Computed values

Within HSE, an O vacancy decorated with 2 H near the interface of amorphous SiO2 on amorphous InGaZnO4 (model no. 2) (0.5 Å from interface 2 on the amorphous InGaZnO4 side) (remark: one site in one model; shallow levels aren't counted; the passivant doesn't stay bonded at the defect; a nearby site is lower; a lower state of another sort isn't counted; includes a wider rearrangement of the stack) is found to have an equilibrium charge state for E_F = E_VBM of a-InGaZnO4 of 4 e and a charge state of lowest formation energy at the conduction band minimum of amorphous InGaZnO4 of 2 e.